First-principles data

| compound | symmetry | system | theory | result |
|---|---|---|---|---|
| cubic Fe4CoRh | #216 | - | DFT-LDA | net moment 1.68 μB per atom |
| monoclinic C4H4I2HgN2 | #15 | lattice parameters set to C4H4Br2HgN2 values | r²SCAN+D3(BJ) | mean distance to the nearest neighbour 1.503 Å; mean distance from the I site to its 10 nearest neighbours 3.089 Å |
| C2MgN2Se2 | P21/c | - | r²SCAN+D3(BJ)-ATM | mean electron mass 1.22 electron masses |
| orthorhombic Ta3NbW2Pt2 | #25 | - | MACE-MPA-0 (machine-learned potential) | shear modulus (Hill average) 74.72 GPa; Young's modulus (Hill average) 203.6 GPa; Poisson's ratio (Hill average) 0.362; longitudinal speed of sound in a polycrystal 4.506 km/s; transverse speed of sound in a polycrystal 2.093 km/s; elastic Debye temperature 273.1 K |
| cubic Zr4Ni5Ag3Sn4 | #215 | - | HSE06 hybrid DFT | density of states within about 0.4 eV of the Fermi level 0.262 states/eV per atom |
| monoclinic Sn4Si7C | #6 | ε_biax = +2% in the (010) plane | SCAN | density of states within about 0.4 eV of the Fermi level 0.129 states/eV per atom |
| GeI3 | R-3 | +3% biaxial strain in the (10-10) plane | PET-OMAD-S+D3(BJ) (machine-learned potential) | volume 38.6 Å³ per atom |
| C54 TiGe2 | #70 | +3% uniaxial strain parallel to [010] | r2SCAN meta-GGA | longest distance from Ge to its first shell of neighbours 3.001 Å; mean transverse strain -0.245 % |